Simulation summary

We ran r²SCAN+rVV10 on the band of the Mo-Cl stretch of Cl bonded to Mo (mixed with the Mo-O stretch of OH bonded to Mo and Si; 2 modes per cell) at the reacting site before the step O-H* + O-MoCl4* → (O)2MoCl3* + HCl (earlier: MoCl5 binds at O-H and loses Cl as HCl) on amorphous SiO2 with 4.1 OH/nm² (A_cell = 1.5 nm²) (remark: such values missed their lab check in r2SCAN+rVV10; one small patch, and a learned potential made the glass; less sure, as it couples to atoms that were held) and found that its harmonic wavenumber of the band's lowest mode is 414 cm-1 and its harmonic wavenumber of the band's highest mode is 426 cm-1.